Calculated properties

Formula  Symmetry  System  Method  Result  experiment
PdNi intermetallic  C2/m  -  GGA-PBE  min. internuclear distance 2.494 Å  -
ZnSiP2  R3m  -  PET-MAD-S 1.6 (machine-learned potential)  formation energy from the elements -0.30 eV/atom  ZnSiP2 (I-42d): formation enthalpy -123.9 kJ/mol, or -0.321 eV/atom
ZnCr2S4  I41/amd  Mg substituting for Zn, 1 in 4  GGA-PBE  theoretical largest spacing between adjacent energy levels near the Fermi level 0.333 eV; theoretical energy gap between occupied and unoccupied states 0.333 eV  -
InAl2BP4  P3m1  -  GGA-PBEsol  formation energy from the elements -0.17 eV/atom  -
GeCSi4  P-1  -  r²SCAN  formation energy from the elements 0.10 eV/atom  -
Cu3Au-type PdAu3  -  neutral Au_Pd center, simulation box of 32 atoms  GGA-PBE  mean outward displacement of first-shell atoms from the defect site 0.021 Å; largest host-atom relaxation distance 0.021 Å  -
sodium antimonide (NaSb)  P2_1/c  (001) face, 5.6 Å thick film  PET-MAD-S 1.6+D3(BJ) (machine-learned potential)  E_surf 0.37 J/m2  -
Na6ZnSe2S2  Cmc2_1  -  GGA-PBEsol  formation energy from the elements -1.02 eV/atom  -